Simulation summary

We ran HSE06 on ScCuSnS3 (Ama2) and found that its computed VBM–CBM gap is 1.5 eV.

We ran CAM-B3LYP on AlZnPS (R3m, no. 160) and found that its computed lowest direct band-gap energy E_dir is 5.921 eV.